Task: estimate the transition-state theory with Eckart tunneling on r2SCAN-D4//ωB97X-D3(BJ) result for the gas-phase oxidative addition Co(CH2CHCH2)(CO)2 + SiH2Cl2 → Co(CH2CHCH2)(SiH2Cl)Cl(CO)2 (remark: the same calculation in ωB97M-V missed its lab check on rates; may be far slower at low pressure).
Answer: log10 rate constant (cm3 molecule-1 s-1, 100 °C, high-P limit) -21.3, log10 rate constant (cm3 molecule-1 s-1, 200 °C, high-P limit) -20.2, log10 rate constant (cm3 molecule-1 s-1, 300 °C, high-P limit) -19.4 and log10 rate constant (cm3 molecule-1 s-1, 400 °C, high-P limit) -18.8